{"compound": "monoclinic PbCa₂Br₆", "space_group": "C2/m", "system": "under biaxial strain of -1.2% in the (001) plane", "method": "r²SCAN+rVV10", "theoretical band gap [eV]": 3.9}